Simulation summary

MACE-MPA-0+D3(BJ) (machine-learned potential) predicts that La2ScSbTe6 in Cm has a modulus of rigidity (Hill average) of 14.16 GPa, a Hill-averaged Young's modulus of 36.24 GPa and a Poisson's ratio (Voigt–Reuss–Hill average) of 0.280.
DFT (PBEsol) gives HgPbO3 in R3c, no. 161 a modulus of rigidity (Hill average) of 44.38 GPa, a Hill-averaged Young's modulus of 118.9 GPa, a C11 of 221.8 GPa, a C12 of 125.0 GPa, a C13 of 87.70 GPa and a C33 of 132.3 GPa.